Computed values

Compound & Space group & Case & Functional & Calculated energy gap [eV] \\
\hline
ScHf4Ti & Amm2 & +2.4% biaxial strain in the (100) plane, other dimensions held & DFT-HSE06 & 0.00 \\